Computed values

When Al4NiZn (I41/amd) (pair: Al Zn) is calculated with a learned potential, in random cells that it relaxed and DFT didn't, the ordering energy by a learned potential, in cells that it relaxed and DFT didn't is 98 meV per atom.
When AlCo2Si (Fm-3m) (pair: Al Si) is calculated with a learned potential, in random cells that it relaxed and DFT didn't, the ordering energy by a learned potential, in cells that it relaxed and DFT didn't is 4 meV per atom.